Computed values

trigonal ordered WS0.75Se1.25 (space group P3m1) ((0001) biaxial strain, ε = -1.2%) was studied in rVV10, where its cell volume per atom equals 20 A^3/atom.